Computed values

formula	symmetry	theory	density [g cm⁻³]	energy relative to competing phases [meV/atom]	E_coh per atom [eV per atom]	density of states at the Fermi level [per eV per atom]
LaBC7	Cmcm	r2SCAN	3.68	74	7.19	0.23